When a C atom (in a molecule with no bond to the surface; bonded to 3 H and C; 2.9 Å above the adsorbate-free surface's top heavy atom) of intact adsorbed (3-aminopropyl)triethoxysilane on amorphous SiO2 with 4.1 OH per nm² (coverage 0.69 per nm²) is calculated with r2SCAN ΔSCF on r2SCAN+rVV10 geometries (remark: its lab check passed, but had no case like this; one small patch, and a learned potential made the glass; the surface is metastable, as it has a lower form), the core-level C 1s binding energy (from the vacuum level of the adsorbate-free surface, calibrated to one measured line) is 291.19 eV.